Calculated properties

Compound	Symmetry	Theory	V/N [Å³/atom]
In$_{3}$Te$_{2}$	#166	PET-MAD-S 1.6 (machine-learned potential)	30.7